1. In3GaO6 (R3), +1.2% shear strain between [0001] and [11-20]: DFT (PBE) strain energy 0.325 meV per atom, shearing stress 0.697 GPa